First-principles data

At the r2SCAN level, Cu in an interstitial position in Pb<sub>2</sub>GeO<sub>6</sub> in P4<sub>2</sub>/mnm, No. 136 shows an interstitial copper binding energy of 0.26 eV, an excess volume of the cell with one added Cu atom over the pristine cell of 27.1 Å^3 and a net spin moment change of the simulation cell after inserting one copper atom of 0.91 Bohr magnetons.

According to r2SCAN, Cu in an interstitial position in calcium bismuth oxide CaBi<sub>2</sub>O<sub>6</sub> in Pnma, No. 62 (remark: may include the filling of a band) has an interstitial copper binding energy of 0.30 eV.

At the r2SCAN level, Cu in an interstitial position in niobium vanadium oxide NbV<sub>3</sub>O<sub>10</sub> in P2<sub>1</sub>, No. 4 shows an interstitial copper binding energy of -0.14 eV, an excess volume of the cell with one added Cu atom over the pristine cell of 11.2 Å^3 and a net spin moment change of the simulation cell after inserting one copper atom of 3 Bohr magnetons.

At the r2SCAN level, Cu in an interstitial position in lithium indium nitride Li<sub>3</sub>In<sub>17</sub>N<sub>18</sub> in Cm, No. 8 (remark: may include the filling of a band) shows an interstitial copper binding energy of -1.19 eV.

According to r2SCAN, Cu in an interstitial position in tungsten molybdenum oxide WMoO<sub>6</sub> in P2<sub>1</sub>/c, No. 14 (remark: may include the filling of a band) has an interstitial copper binding energy of -0.42 eV.

At the r2SCAN+rVV10 level, Cu in an interstitial position in defect chalcopyrite CdIn<sub>2</sub>Te<sub>4</sub> (remark: sensitive to the k-mesh, may include the filling of a band) shows an interstitial copper binding energy of -1.07 eV.

At the r2SCAN+rVV10 level, Cu in an interstitial position in lithium hafnium telluride Li<sub>2</sub>Hf<sub>3</sub>Te<sub>7</sub> in R3, No. 146 (remark: may include the filling of a band) shows an interstitial copper binding energy of -0.41 eV.